Computed values

When the reaction Rh(acac)(cod)* → Rh(cyclo[CH2CH2CHCHCH2CHCHCH])(acac)* + H* on Rh(211) precovered with 7.3 CO per nm² (1.78 nm² cell, acac: acetylacetonate, cod: 1,5-cyclooctadiene) is calculated with r²SCAN+rVV10//rev-vdW-DF2 (remark: the same calculation in rev-vdW-DF2 missed its lab check on clean surfaces' barriers; the slab's lower magnetic state isn't used), the forward activation barrier from the adsorbed reactant is 1.28 eV. When the reaction IrCp(CO)2* → Ir(CO)2* + (Cp)* on Ir(111) is calculated with r²SCAN+rVV10//rev-vdW-DF2 (remark: the same calculation in rev-vdW-DF2 missed its lab check; an adsorbate's ring lies on the surface, and has nearly left its metal), the forward activation barrier from the adsorbed reactant is 0.41 eV.